Computed values

1. TiSi2O6 in non-crystalline form, one H2O molecule, at one cell's bottleneck, in a ring of 1 Ti, 5 Si and 6 O atoms, centred 1.7 Å from the nearest atom of the undisturbed glass, closest contact H to O 1.68 Å, at the transition state: r2SCAN+rVV10 (remark: a learned potential made the glass) largest harmonic wavenumber of the guest species with the host immobilized 3760 cm^-1, harmonic wavenumber ν̃ of the 2nd highest guest mode in a rigid glass matrix 3410 cm^-1, guest harm. vib. freq. (3rd highest, glass fixed) 1600 cm^-1, guest harm. vib. freq. (4th highest, glass fixed) 780 cm^-1, guest harm. vib. freq. (5th highest, glass fixed) 610 cm^-1, guest harm. vib. freq. (6th highest, glass fixed) 420 cm^-1
2. interstitial hydrogen in amorphous indium gallium zinc oxide (In:Ga:Zn = 2:2:1), averaged across samples: HSE06 + transition-state theory with r2SCAN prefactors (remark: a learned potential made the glass; the activation energy is too high, to judge by measurements) log10 diffusion coefficient (cm²/s) of the defect with charge +1 at T = 100 °C -17.5, log10 diffusion coefficient (cm²/s) of the defect with charge +1 at T = 200 °C -14.1, log10 diffusion coefficient (cm²/s) of the defect with charge +1 at T = 300 °C -11.9, log10 diffusion coefficient (cm²/s) of the defect with charge +1 at T = 400 °C -10.4